DFT results

With r2SCAN, we obtain for Al on Ga's site near the interface of amorphous Al2O3 on β-Ga2O3(-201) (7.0 Å into the β-Ga2O3 from interface 1) (remark: one site in one model; shallow levels aren't counted) a stable charge across the gap of β-Ga2O3 of 0.00 e.